As measured, ZnFe2O4 (Fd-3m) has a density of 5.32 g/cm³ (franklinite, spinel, specific gravity of mineral). According to r2SCAN meta-GGA, spinel zinc iron oxide (Fd-3m) has a density of 5.36 g/cm³, an energy above competing phases of 30 meV/atom and a cohesive energy of 4.81 eV/atom.
At the r²SCAN+rVV10 level, Au2AlBS4 (I-4) shows a density of 6.42 g/cm³, an energy above competing phases of 170 meV/atom and a cohesive energy of 4.17 eV/atom.
At the r2SCAN meta-GGA level, the Sc-Mn-Fe compound Sc2Mn3Fe (Cmcm) shows a density of 5.38 g/cm³, an energy above competing phases of 70 meV/atom, a cohesive energy of 3.81 eV/atom and a states at Fermi level of 0.53 per eV per atom.
According to r2SCAN meta-GGA, ZnGaPS (Pmn21) has a density of 4.12 g/cm³, an energy above competing phases of 27 meV/atom and a cohesive energy of 3.39 eV/atom.
In the lab, Ge0.5Na0.5Sb0.5Te1.5 (alloy, cubic, Fm-3m) shows a density of 5.64 g/cm³ (calculated from lattice parameters; quenched, metastable). According to r2SCAN meta-GGA, NaGeSbTe3 (P3m1) has a density of 5.49 g/cm³, an energy above competing phases of 34 meV/atom and a cohesive energy of 2.74 eV/atom.
At the r²SCAN+U level, lanthanum nickel oxide (La2Ni2O5) (C2/c) shows a density of 6.89 g/cm³ and an energy above competing phases of 92 meV/atom.
According to r2SCAN meta-GGA, Ti4Fe (I4/m) has a density of 5.29 g/cm³, an energy above competing phases of 42 meV/atom, a cohesive energy of 4.73 eV/atom and a states at Fermi level of 1.12 per eV per atom.
According to r2SCAN meta-GGA, ordered Ti2Ga2.5Al0.5 (P4/m) has a density of 6.10 g/cm³, an energy above competing phases of 7 meV/atom, a cohesive energy of 4.14 eV/atom and a states at Fermi level of 0.55 per eV per atom.
At the r2SCAN meta-GGA level, the Y-Ni-Al compound YNiAl2 (Cmcm) shows a density of 4.72 g/cm³, an energy above competing phases of -39 meV/atom, a cohesive energy of 4.67 eV/atom and a states at Fermi level of 0.38 per eV per atom.
According to r2SCAN meta-GGA, Mg14AgIn (P3m1) has a density of 2.70 g/cm³, an energy above competing phases of 16 meV/atom, a cohesive energy of 1.87 eV/atom and a states at Fermi level of 0.31 per eV per atom.
According to r²SCAN+rVV10, the Lu-Pd-Ga compound LuPdGa (Pnma) has a density of 10.58 g/cm³, an energy above competing phases of -51 meV/atom, a cohesive energy of 4.95 eV/atom and a states at Fermi level of 0.49 per eV per atom.
At the r2SCAN meta-GGA level, the Pd-Cd-Ga compound PdCd2Ga (P63/mmc) shows a density of 9.01 g/cm³, an energy above competing phases of 2 meV/atom, a cohesive energy of 2.60 eV/atom and a states at Fermi level of 0.23 per eV per atom.
At the r2SCAN meta-GGA level, perovskite SmGaO3 shows a density of 7.85 g/cm³ and an energy above competing phases of 13 meV/atom.
At the r²SCAN+rVV10 level, Pr4GeSbTe2 (P2/m) shows a density of 6.58 g/cm³, an energy above competing phases of 4 meV/atom and a states at Fermi level of 0.27 per eV per atom.
According to r²SCAN+U, Na3Co2SbO6 (C2/m) has a density of 5.05 g/cm³ and an energy above competing phases of -50 meV/atom.
At the r2SCAN meta-GGA level, Na2CdGeO4 (I-4) shows a density of 4.22 g/cm³, an energy above competing phases of 17 meV/atom and a cohesive energy of 4.07 eV/atom.
At the r2SCAN meta-GGA level, cadmium orthosilicate (Imma) shows a density of 6.24 g/cm³, an energy above competing phases of 70 meV/atom and a cohesive energy of 4.60 eV/atom.
According to r2SCAN meta-GGA, the Rb-In-Bi compound Rb3InBi2 (Ibam) has a density of 4.69 g/cm³, an energy above competing phases of -15 meV/atom and a cohesive energy of 2.03 eV/atom.
At the r²SCAN+rVV10 level, Hf2NbTc3 (P4/mmm) shows a density of 12.39 g/cm³, an energy above competing phases of -1 meV/atom, a cohesive energy of 7.18 eV/atom and a states at Fermi level of 0.80 per eV per atom.
At the r2SCAN meta-GGA level, CuAl2-type iron distannide shows a density of 8.42 g/cm³, an energy above competing phases of 127 meV/atom, a cohesive energy of 3.57 eV/atom and a states at Fermi level of 0.19 per eV per atom.
At the r2SCAN meta-GGA level, CdZn4S5 (I-4) shows a density of 4.31 g/cm³, an energy above competing phases of 7 meV/atom and a cohesive energy of 3.11 eV/atom.
At the r2SCAN meta-GGA level, the Sr-Y-Ir compound Sr3YIr8 (P-4m2) shows a density of 13.93 g/cm³, an energy above competing phases of 28 meV/atom, a cohesive energy of 6.02 eV/atom and a states at Fermi level of 0.69 per eV per atom.
At the r²SCAN+U+rVV10 level, NH4Cu4(PO3F)4Cl (P4/nmm) shows a density of 3.30 g/cm³ and an energy above competing phases of 4 meV/atom.
According to r²SCAN+U, copper manganese oxide (Cu11Mn13O32) (C2/m) has a density of 5.54 g/cm³, an energy above competing phases of 20 meV/atom and a states at Fermi level of 0.02 per eV per atom.